compound; space group; system; method; remark; result
Zn2IrHf3; P-3m1; Ir-193 Mossbauer data; r²SCAN; -; "nuclear quadrupole splitting of Ir 0.80 mm/s; Vzz(Ir) 5.16 ×10²¹ V/m²; asymmetry parameter of the electric field gradient at Ir 0.00"
La2Cu2O5; Pbam; Cu 2p core level, reference: copper, in space group 225; r²SCAN; Divalent Cu's line probably comes out about 2 eV too low, so even the shift's sign may be wrong; "BE relative to the VBM 931.50 eV; BE shift -1.20 eV; core-hole screening contribution to the binding energy shift -0.98 eV"
ZrZnBa2S5; Cmc2_1; holes; r2SCAN+SOC; The undoped crystal's own electrons and holes change the coefficient by 10 μV/K or more up to 10¹⁸ per cm³ at 900 K, and the second set's often at heavier doping and lower temperature too. Those values hang on the gap, and on giving electrons and holes the same relaxation time. r2SCAN usually makes a gap too narrow. HSE06 gives these bands a gap of 1.78 eV; peak thermoelectric power factor per relaxation time at 600 K 16 ×10¹⁰ W/(m K² s)
GaLa5Ge2; I4/mcm; -; r²SCAN; -; "free-carrier plasma frequency 1.34 eV; rms electron group velocity at EF 1.71 ×10⁵ m/s; ρ0 × λ 51.8 ×10⁻¹⁶ Ω m²; ωp,min 1.23 eV; largest principal value of ωp 1.39 eV; product of bulk resistivity and mean free path (ρ0λ) along the optimal axis 47.0 ×10⁻¹⁶ Ω m²"
SnZn2Ir4Hf; P4/mmm; -; r²SCAN; -; "magnitude of CQ(Ir) 304 MHz; highest nuclear quadrupole resonance frequency of iridium 152 MHz"
Au2Pd5Ca; I4/mmm; Au-197 Mossbauer data; r²SCAN; -; "nuclear quadrupole splitting of Au 2.40 mm/s; Vzz(Au) 22.6 ×10²¹ V/m²; asymmetry parameter of the electric field gradient at Au 0.13"
Y4RhIr; C2/c; 193Ir Mössbauer spectrum; r²SCAN; -; "nuclear quadrupole splitting of Ir 3.13 mm/s; Vzz(Ir) 18.9 ×10²¹ V/m²; asymmetry parameter of the electric field gradient at Ir 0.69"
UAuHgTe3; Cmcm; -; r2SCAN+rVV10; -; "Vzz(Hg) 4.80 ×10²¹ V/m²; asymmetry parameter of the electric field gradient at Hg 0.82; magnitude of CQ(Hg) 44.9 MHz; highest nuclear quadrupole resonance frequency of mercury 24.8 MHz; Vzz(Au) -13.9 ×10²¹ V/m²; asymmetry parameter of the electric field gradient at Au 0.69"
PtNi2Ca; R-3m; -; r2SCAN+SOC; -; orbital magnetic moment of nickel with spins along the a axis 0.028 μB
CoLiNaCl4; C2; -; r2SCAN+U+rVV10 shifted to the HSE06 gap; -; "birefringence Δn at long wavelengths 0.031; birefringence at 589 nm 0.031"
C15 Rh2Pu; -; -; r²SCAN; -; "C_abs/V of a small sphere in water (400–700 nm) 12 μm²/μm³; C_abs/V of a small sphere in water (700–1350 nm) 3.2 μm²/μm³"
GdCOB; Cm; neutral vacancy on the Gd sublattice, in the gadolinium-rich limit; r²SCAN; ends as Ca on Gd's site beside a vacancy of Ca; defect formation enthalpy ΔHf 13.45 eV
Pt3NiFe2; Cmmm; -; r2SCAN+SOC; -; "orbital moment μL of Fe for spins parallel to the c axis 0.073 μB; orbital moment μL of Ni for spins parallel to the c axis 0.045 μB; orbital magnetic moment of iron with spins along the a axis 0.084 μB; orbital magnetic moment of nickel with spins along the a axis 0.034 μB"
a-As16Sb8Se76; -; -; a learned potential; the network and its density may be an artifact of the potential; mean coordination number 2.253
In2Au2SrBa; P-3m1; -; r²SCAN; -; "Vzz(Au) 29.2 ×10²¹ V/m²; asymmetry parameter of the electric field gradient at Au 0.00"
SnMn5O12; C2/m; -; r2SCAN+U+rVV10; -; width of the largest phonon bandgap 15 cm⁻¹